Calculations on the (0 0 1) surface of rutile GeO2 (5.8 Å film) with PBE0@PBE yield a CBM depth below vacuum of 5.17 eV. With DFT (PBE), we obtain for the (100) surface of ZrTiO4 (space group Pmn21) (7.9 Å film) a CBM depth below vacuum of 3.54 eV.